Formula & Space group & System & Method & Remark & Result \\
\hline
monoclinic hafnia & P21/c, no. 14 & Y_Hf-Cu_i associate, charge -1, spin 1/2, about C1 symmetry, nucleus: Hf with 7 O at 2.04 to 2.26 Å, 4.28 Å from the atom with the most spin & HSE06 & this charge is never the stable one & net spin on the atom (in its Voronoi cell) 0.018 electrons; net s spin on the atom (in its PAW sphere) 0.001 electrons; net p spin on the atom (in its PAW sphere) 0.001 electrons; net d spin on the atom (in its PAW sphere) 0.017 electrons \\
4H-silicon carbide & - & S_Si, 4H polytype, charge -1, spin 1/2, on the quasi-cubic site of Si, about Cs symmetry, nucleus: C with 3 Si at 1.86 to 1.88 Å and 1 S at 1.92 Å, with the most spin, mean of 2 alike & r²SCAN on HSE06 geometries & - & net spin on the atom (in its Voronoi cell) 0.196 electrons \\